Simulation summary

1. HfZr2TiO (P4/mmm): r2SCAN reflectance (λ = 450 nm) 58 %, reflectance (λ = 550 nm) 60 %, reflectance (λ = 633 nm) 59 %, reflectance (λ = 650 nm) 59 %
2. LuPt2Si2 (I4/mmm): r2SCAN (remark: elastically unstable) density 12.3 g/cm^3
3. La2PdPt6B (R-3m): r2SCAN principal EFG component Vzz at the La site 6.33 ×10²¹ V/m², EFG asymmetry parameter η at the La site 0.00, size of the La NMR quadrupolar coupling CQ 31.6 MHz, maximum lanthanum nuclear quadrupole resonance (NQR) frequency 6.76 MHz, principal EFG component Vzz at the Pd site -11.5 ×10²¹ V/m², EFG asymmetry parameter η at the Pd site 0.00
4. Sc2PtCuGa4 (Amm2): r2SCAN worst-axis resistivity scaling figure of merit ρ0 × λ 39.3 ×10⁻¹⁶ Ω m²